First-principles data

| Crystal | Case | Method | Remark | log10 r (r in s⁻¹ per free site), from the gas phase at 1 Torr and 200 °C | log10 r (r in s⁻¹ per free site), from the gas phase at 1 Torr and 300 °C | log10 r (r in s⁻¹ per free site), from the gas phase at 1 Torr and 400 °C | log k (base 10, s⁻¹) referenced to the adsorbed state, T = 100 °C | log k (base 10, s⁻¹) referenced to the adsorbed state, T = 200 °C | log k (base 10, s⁻¹) referenced to the adsorbed state, T = 300 °C |
|---|---|---|---|---|---|---|---|---|---|
| hydroxylated α-cristobalite SiO₂(101) with 4.9 single silanols per nm² | reaction O-Mn(iPr-amd)* + N2H4 → O-Mn(NHNH2)* + HiPr-amd (co-reactant's ligand exchange; following O-H* + Mn(iPr-amd)2 → O-Mn(iPr-amd)* + HiPr-amd; the grafted Mn is bonded to one O and one OH of the surface; iPr-amd = N,N'-diisopropylacetamidinato), periodic surface cell, 1.63 nm² | transition-state theory on RPBE//r2SCAN+rVV10 | r2SCAN+rVV10 missed its lab check on barriers; a barrierless path may exist; a lower path may exist; the products lie above the transition state | 2.4 | 2.1 | 1.9 | 8.6 | 9.5 | 10.0 |